Computed values

## *CCHCH$_{2}$CCCH$_{2}$CHC → *CCHCH$_{2}$CCCHCHC + *H over Ir(211)
harmonic transition-state theory on r2SCAN+rVV10//rev-vdW-DF2 results
remark: the same calculation in rev-vdW-DF2 missed its lab check on barriers
log10 of the forward rate constant in s⁻¹ at 200 °C: 7.8
log10 of the forward rate constant in s⁻¹ at 300 °C: 8.8
log10 of the forward rate constant in s⁻¹ at 400 °C: 9.5
log10 of the reverse rate coefficient in s⁻¹ per surface site at 300 °C, for unit coverages of the reacting species: 0.3